Simulation summary

## strontium scandate (SrSc2O4) (Fd-3m), electrons as charge carriers
HSE06+SOC results
Seebeck coefficient S at room temperature and doping concentration 1e+18 cm⁻³: -532 uV/K
Seebeck coefficient S at room temperature and doping concentration 1e+19 cm⁻³: -335 uV/K
Seebeck coefficient S at room temperature and doping concentration 1e+20 cm⁻³: -153 uV/K
Seebeck coefficient S at room temperature and doping concentration 1e+21 cm⁻³: -43 uV/K

## ZnMoN2 (P63/mmc), electrons as charge carriers
HSE06+SOC results
Seebeck coefficient S at T = 600 K and doping concentration 1e+18 cm⁻³: -654 uV/K
Seebeck coefficient S at T = 600 K and doping concentration 1e+19 cm⁻³: -456 uV/K
Seebeck coefficient S at T = 600 K and doping concentration 1e+20 cm⁻³: -262 uV/K
Seebeck coefficient S at T = 600 K and doping concentration 1e+21 cm⁻³: -103 uV/K

## LaYS2F2 (P4mm)
r²SCAN+SOC results
undoped electrical conductivity over relaxation time at 900 K: 0.00017 ×10¹⁸ per Ω m s

## CeHf3O8 (P-1), at T = 300 K
r2SCAN results
phonon frequency at which cumulative κ_lat reaches 50% of the total: 60 cm⁻¹
phonon frequency at which cumulative κ_lat reaches 90% of the total: 301 cm⁻¹

## Rb2CeO3 (C2/m), at T = 300 K
r2SCAN results
κL along a: 1.7 W/(m·K)
lattice contribution to the b-axis thermal conductivity: 1.3 W/(m·K)
κph ∥ c: 0.96 W/(m·K)

## potassium metatitanate (K2TiO3) (Cmcm)
r2SCAN results
nearest-neighbour bond length d(Ti–O): 1.76 Å
nearest-neighbour bond length d(K–O): 2.70 Å

## Cu2FeAsO6 (P1), at T = 300 K
r²SCAN+U results
phonon thermal conductivity (κph): 6.3 W/(m·K)
κL (isotopically pure): 6.3 W/(m·K)
κph with boundary scattering for 100 nm grains: 4.5 W/(m·K)
lattice thermal diffusivity: 1.9 mm²/s
volumetric heat capacity at constant volume: 3.23 MJ/(m³ K)
heat-capacity-weighted phonon–phonon linewidth in per cent of frequency: 2.3

## W3Te4Se2 (P3m1)
r²SCAN and r²SCAN+rVV10 results
highest polar longitudinal optical phonon frequency: 293 cm⁻¹